Simulation summary

FeCo4Pd2Pt3 (Pmm2) was studied in PET-OMat-S (machine-learned potential), where its shear modulus (Hill average) equals 88.36 GPa, its Young's modulus (Hill average) equals 221.9 GPa, its highest zone-centre vibration of the computed cell equals 222.8 cm⁻¹, its energy of mixing from FeCo4Pt5 and FeCo4Pd5 in the Pmmm structure equals -5.005 meV/atom, its Poisson's ratio (Hill average) equals 0.256 and its longitudinal speed of sound in a polycrystal equals 4.484 km/s.

Within DFT-LDA, a neutral Cu interstitial in Na3HgF6 (R3) (30-atom cell) is found to have a density of states within about 0.4 eV of the Fermi level of 0.191 states/eV per atom, a spin polarisation near the Fermi level of -10.97 %, a net spin moment of the cell of 2 μB and a largest spin moment on one atom of 0.987 μB.

A Cd dopant on a Cu site (Cd_{Cu}) in Mg3Y3PdCuGa (No. 174) (16.7% Cd substitution) was studied in DFT-LDA, where its density of states within about 0.4 eV of the Fermi level equals 0.732 states/eV per atom.

The (100) surface of Sc3AsTe (P21/m) (6.4 Å film) was studied in r2SCAN meta-GGA, where its surface energy equals 1.0 J/m².

Ta2NbWS8 (No. 25) was studied in MS-PBEl, where its density of states within about 0.4 eV of the Fermi level equals 0.517 states/eV per atom.

An In dopant on a Sn site (In_{Sn}) (next to 3 Ge and 1 Si) in SnGe4Si (No. 6) (1 of 4 replaced) was studied in GGA-PBEsol, where its substitution energy equals 0.3 eV.

RhAl6Ge2 (No. 157) was studied in r2SCAN meta-GGA, where its lattice constant a equals 6.716 Å and its lattice constant c equals 3.775 Å.

Within HISS, the (100) surface of MgCdS2 (No. 115) (thickness t = 14.2 Å) is found to have an electron affinity of 3.5 eV.

Within optB86b-vdW, the (0001) surface of D024 TiPt3 (No. 194) (thickness t = 15.7 Å) (remark: doubtful: it includes the strain energy of another functional's geometry) is found to have a surface energy of 2.2 J/m².

Within LDA+U, a Pt dopant on a Ni site (Pt_{Ni}) in CdNiC2O6 (No. 148) (1 of 7 replaced) is found to have a net spin moment of the cell of 12 μB and a largest spin moment on one atom of 1.742 μB.

The (11-20) surface of Fe2CoNi (R3m) (4.9 Å film) was studied in r2SCAN meta-GGA, where its computed band gap equals 0.0 eV.

Within HSE06 hybrid DFT, a (010) surface slab of Y6C2NTe3 (approximately 11 Å in thickness, {11-20}-oriented with respect to the parent hexagonal axes) is found to have a work function of 3.1 eV.

CaPtGeSi2 (No. 107) was studied in MACE-MPA-0 (machine-learned potential), where its energy of formation equals -0.6 eV per atom.

Within TM, Pb substituting for Tl in Rb2NaTlF6 (Fm-3m) (1 in 4) is found to have a computed widest gap near the Fermi level of 2.810 eV and a computed gap between filled and empty levels of 0.322 eV.

Within HISS, the (010) surface of Rb3Li2I5 (No. 71) (thickness t = 6.1 Å) is found to have a computed smallest direct gap of 4.839 eV.

A Lu dopant on a Ba site (Lu_{Ba}) (8-fold site) in Ba6Ni5O15 (No. 155) (1 of 6 replaced) was studied in r2SCAN meta-GGA, where its net spin moment of the cell equals 5 μB and its largest spin moment on one atom equals 1.846 μB.

Within r2SCAN meta-GGA, PbHf3O7 (No. 11) is found to have an energy of formation of -3.4 eV per atom.

Ga substituting for B in HfB12 (Fm-3m) (8.33% Ga) was studied in r²SCAN-L, where its density of states within about 0.4 eV of the Fermi level equals 0.121 states/eV per atom.

Within GGA-PBEsol, AcLaTl2Se4 (No. 10) (remark: doubtful) is found to have a mean electron mass of 0.90 electron masses.

A neutral Cu vacancy (V_{Cu}) in Cu2Al5 (No. 166) (49-atom simulation cell, Al-rich chemical potentials) was studied in HSE06 hybrid DFT (remark: doubtful: it includes the strain energy of another functional's geometry), where its defect formation energy equals 0.7 eV.

Hf5Ru6Sn (No. 71) was studied in GGA-PBEsol, where its density of states within about 0.4 eV of the Fermi level equals 0.211 states/eV per atom.

Ba4Au3 (No. 166) was studied in PBEsol+SOC, where its density of states within about 0.2 eV of the Fermi level equals 0.831 states/eV per atom.

A 2D sheet of Pt4S5Te3 (No. 6) (number of layers: 2) was studied in r²SCAN+D3(BJ) (remark: doubtful), where its work function equals 4.5 eV.

Within TASK, a Fe dopant on a Mo site (Fe_{Mo}) (site 2 of 3) in WMo3S2Se6 (No. 25) (1 of 6 replaced) is found to have a net spin moment of the cell of 2.061 μB and a largest spin moment on one atom of 2.996 μB.

The (100) surface of Na4LiI5 (No. 71) (thickness t = 8.9 Å) was studied in HSE06 hybrid DFT, where its ionization potential equals 6.4 eV.

Within r²SCAN+rVV10, a 2D sheet of CoRe2O8 (No. 164) (number of layers: 2) is found to have a work function of 6.8 eV.

Within HSE06 hybrid DFT, the (110) surface of CoAgCu4 (P4mm) (3.7 Å film) is found to have a net moment of 0.3 μB per atom.

Neutral F at an interstitial site (F_{i}) in K4H2ClBr (No. 10) (32-atom simulation cell) was studied in TM, where its net spin moment of the cell equals 1 μB and its largest spin moment on one atom equals 0.041 μB.

Within SOGGA, ZrNiAuAl (No. 164) is found to have a density of states within about 0.2 eV of the Fermi level of 0.510 states/eV per atom.

A 2D sheet of Hf2TaSSe5 (No. 8) (number of layers: 2) was studied in r2SCAN meta-GGA, where its density of states within about 0.2 eV of the Fermi level equals 0.314 states/eV per atom.

Within DFT-LDA, the (11-20) surface of HgZn4STe4 (No. 160) (thickness t = 8.5 Å) (remark: doubtful: it includes the strain energy of another functional's geometry) is found to have a surface energy of 0.3 J/m².

Within HSE06 hybrid DFT, Nb4Mo3Cr (No. 123) is found to have a computed band gap of 0.0 eV.